| Compound | Symmetry | Case | Theory | Result | lab value |
|---|---|---|---|---|---|
| R-3m NaInSe2(10-14) on P-43m Cu3TaSe4(100) | - | - | r2SCAN+rVV10 | work of separation 0.54 J/m²; interface dipole -0.74 eV | - |
| Ba<sub>3</sub>Sr<sub>2</sub>Ti<sub>5</sub>O<sub>15</sub> (barium strontium titanium oxide) | C2/m | at the r²SCAN equilibrium geometry | evGW0 | calculated band gap 3.6 eV | Ba0.6Sr0.4TiO3 (alloy, Pm-3m): optical gap = 3.1 eV (ceramic, UV-vis absorption) |
| SnS<sub>2</sub>/BiTeBr vdW heterojunction | - | - | r2SCAN+rVV10 with HSE06 band edges | electron barrier from the lower sheet into the upper 0.771 eV | - |
| Rb<sub>2</sub>CaNp<sub>3</sub>O<sub>12</sub> (rubidium calcium neptunium oxide) | C2/m | - | HSE | calculated band gap 2.5 eV | - |
| Hf-Ti-Ir compound HfTi<sub>4</sub>Ir | C2/m | - | r²SCAN | field gradient Vzz (Hf) 13.1 ×10²¹ V/m²; field gradient's asymmetry (Hf) 0.53; quadrupole coupling size (Hf) 1064 MHz; highest NQR line (Hf) 221 MHz; field gradient Vzz (Ir) -7.09 ×10²¹ V/m²; field gradient's asymmetry (Ir) 0.63 | - |
| CaCoN<sub>3</sub> (calcium cobalt nitride) | C2/m | - | r2SCAN shifted to the HSE06 gap | direct absorption at 589 nm 8.0 per μm | - |
| Mn-Au compound MnAu<sub>2</sub> | I4/mmm | - | r²SCAN | field gradient Vzz (Au) -13.7 ×10²¹ V/m²; field gradient's asymmetry (Au) 0.00 | - |
| YTi2Pt2In3 | Amm2 | - | r²SCAN | field gradient Vzz (Pt) 14.9 ×10²¹ V/m²; field gradient's asymmetry (Pt) 0.21 | - |